DFT results

We ran r2SCAN on the (111) facet of Y2Ti2O7 (yttrium dititanate) in C2/m (O termination above O and Y) and found that its shift of the outer O atoms toward the vacuum, relative to the slab midplane is -0.09 Å.